With N12-SX, we obtain for orthorhombic Ca₂Pb₄Se₃S₃ (Pmmm) a median optical transition energy E_med of 4.270 eV.
With DFT-PBEsol, we obtain for orthorhombic SrYCuSeTe₂ (Cmcm) a median optical transition energy E_med of 3.737 eV.
With evGW@r2SCAN, we obtain for monoclinic Be₂Si₂NAs₃ (C2) a median optical transition energy E_med of 5.460 eV.
With DFT-r2SCAN, we obtain for orthorhombic BaYAgTe₃ (Cmcm) a median optical transition energy E_med of 4.353 eV.